| compound | symmetry | method | bulk modulus [GPa] |
|---|---|---|---|
| Cd6SeS2Te3 | P31m | Stillinger-Weber (force field) | 48 |
| Zr3MoN4 | P-6m2 | MACE-MPA-0 (machine-learned potential) | 224 |
| Sr2Ca4SnGeO2 | Cmmm | SevenNet-0 (machine-learned potential) | 50 |
| HfGeSi4N8 | P1 | PET-OMat-S (machine-learned potential) | 176 |